compound  case  theory  remark  quadrupole coupling eQVzz/h of ⁶⁹Ga [MHz]  field-gradient asymmetry η  net spin on the atom (in its Voronoi cell) [electrons]  net s spin on the atom (in its PAW sphere) [electrons]  net p spin on the atom (in its PAW sphere) [electrons]  net d spin on the atom (in its PAW sphere) [electrons]
gallium(III) nitride  Pt incorporated on the Ga sublattice, charge +1, spin 1, about Cs symmetry, nucleus: Ga with 4 N at 1.93 to 1.99 Å, 3.24 Å from the atom with the most spin, mean of 2 alike  HSE  the ground state is unsure  16.0  0.28  0.007  0.001  0.005  0.002